Simulation summary

With r2SCAN+rVV10//rev-vdW-DF2, we obtain for ligand release Al(N(CH3)2)(CH3)2* → Al(CH3)2* + N(CH3)2* on the Al-terminated D023 ZrAl3(110) slab (remark: the same calculation in rev-vdW-DF2 missed its lab check) an activation energy (Ea) relative to the adsorbed reactant state of 1.10 eV and an apparent activation barrier, referenced to the gas-phase reactant of -1.11 eV.
With PBE0-D3(BJ)//ωB97X-D3(BJ), we obtain for an intermediate of the gas-phase protolysis PtF6 + HI → PtF5I + HF (triplet, whose only reacting bonds are the old Pt-F and the new H-F) (remark: not checked against measurements; strong spin-orbit coupling is left out) an enthalpy at 298 K with respect to the infinitely separated reactants of -219.0 kJ mol⁻¹.
With ωB97M-V/SMD//B3LYP-D4 with no outer waters, we obtain for the aqueous equilibrium [Zr(OH)4(H2O)2] + C6H13NO4 ⇌ [Zr(C6H10NO4)(OH)(H2O)2] + 3 H2O (ligand, in any protonation state: bicinate) (remark: not checked against measurements, and ωB97M-V/SMD's mean absolute error on binding constants is 9.3 log units) a log_10 K (25 °C) of 8.6 and a ΔrG° at 25 °C of -49.2 kJ mol⁻¹.
With LAK on r2SCAN geometries, we obtain for a Zn atom (bonded to 4 O at 1.97 to 2.02 Å) in amorphous oxide of In and Zn in the atomic ratio 1:3 (sample 7, generated by quenching, no defect introduced) (remark: such values missed their lab check; a learned potential made the glass; the sign means little, as η is near 1) a ⁶⁷Zn C_Q of 12.1 MHz.
Calculations on zirconium nitride (Fm-3m) (relaxed [100] tensile loading at a fixed hydrostatic pressure of 8 GPa, with the pressurized crystal as the stress and strain reference) with r²SCAN (remark: past the first instability in r2SCAN) yield a volume strain εV in tension at ε = 10% of 6.9 %, a volume strain εV in tension at ε = 12.5% of 8.6 %, a volume strain εV in tension at ε = 13.4% of 9.3 %, a volume strain εV in tension at ε = 15% of 10.3 % and a volume strain εV in tension at ε = 17.5% of 12.0 %.
With r2SCAN+rVV10, we obtain for an MFM capacitor at V = 0 (film: Pca21 Hf0.5Zr0.5O2 (001), both electrodes: W (110)) (8 cation planes thick, ordered alloy, bcc W strained to fit the film, abrupt single-domain model, polarization counted from cubic fluorite, with Sc in place of all the outermost cations and 1/2 O removed for each outermost cation at its top interface, polarized toward the top interface, at the interface that the polarization points toward) (remark: not checked against measurements; the film became distorted at an interface; the film reconstructed here) an O(film)–W(electrode) contacts per unit interface area of 8.8 per nm², a length of the shortest contact between oxygen in the film and tungsten in the electrode of 2.09 Å, an average O(film)–W(electrode) contact distance of 2.17 Å, a Sc(film)–W(electrode) contacts per unit interface area of 30.3 per nm², a length of the shortest contact between scandium in the film and tungsten in the electrode of 2.75 Å and an average Sc(film)–W(electrode) contact distance of 3.39 Å.
With DD-PBE0 on HSE06 geometries, we obtain for P on Si's site next to Ti on Si's site in β-Si3N4 (P63/m) (charge -2, spin 1/2, about C1 symmetry, nucleus: N with 1 P at 1.66 Å, 1 Si at 1.69 Å and 1 Ti at 1.94 Å, 1.94 Å from the atom with the most spin) an isotropic ¹⁴N hfcc of -4.83 MHz, a ¹⁴N anisotropic hyperfine constant b (A∥ = a + 2b) of -0.63 MHz, a CQ(¹⁴N) of 2.31 MHz and a net unpaired spin inside the atomic Voronoi polyhedron of 0.017 electrons.
Calculations on a defect pair of Zr at the Hf position and Sc at the Hf position in monoclinic hafnium oxide (charge 0, spin 1/2, about C1 symmetry, nucleus: O with 3 Hf at 2.04 to 2.18 Å, 2.71 Å from the atom with the most spin) with HSE06 yield an isotropic ¹⁷O hyperfine constant A_iso of -10.3 MHz, an electron–nuclear dipolar coupling constant T for ¹⁷O (A∥ = A_iso + 2T) of -9.25 MHz, a net unpaired spin inside the atomic Voronoi polyhedron of 0.052 electrons, a PAW-sphere s spin population of the atom of 0.002 electrons and a PAW-sphere p spin population of the atom of 0.048 electrons.